Calculations on TaNbW2 in F-43m, No. 216 with LDA yield a density of states within about 0.4 eV of the Fermi level of 0.673 states/eV per atom, a shear modulus (Hill average) of 90.61 GPa, a Young's modulus (Hill average) of 244.4 GPa, an elastic constant C11 of 427.2 GPa, an elastic constant C12 of 190.1 GPa and an elastic constant C44 of 75.61 GPa.
With HSE06, we obtain for delta′-Ti2N a density of states within about 0.4 eV of the Fermi level of 0.315 states/eV per atom.
Calculations on a neutral B interstitial in TiIr2Ga in I4/mmm (32-atom cell) with PBEsol yield a density of states within about 0.4 eV of the Fermi level of 0.303 states/eV per atom.
Calculations on neutral oxygen in an interstitial position in SrRu2GeP in I4mm, No. 107 (simulation box of 25 atoms) with r2SCAN yield a density of states within about 0.4 eV of the Fermi level of 0.355 states/eV per atom.
With LDA, we obtain for titanium-site manganese in TiCoSi in P-62m, No. 189 (x_Mn = 16.7%) a density of states within about 0.4 eV of the Fermi level of 0.797 states/eV per atom, a spin polarisation near the Fermi level of -4.97 %, a net spin moment of the cell of 2.232 μB and a largest spin moment on one atom of 1.759 μB.
Calculations on HfZrNi4 in F-43m with MS-B86bl yield a density of states within about 0.4 eV of the Fermi level of 0.842 states/eV per atom.
With HSE06, we obtain for a neutral H interstitial in Ca6AuAg in I4/mmm (32-atom cell) a density of states within about 0.4 eV of the Fermi level of 0.706 states/eV per atom.
Calculations on a neutral nickel monovacancy (11-fold site) in Sc2Ni3Sn2 in R3m, No. 160 (simulation box of 28 atoms) with LDA yield a density of states within about 0.4 eV of the Fermi level of 0.669 states/eV per atom.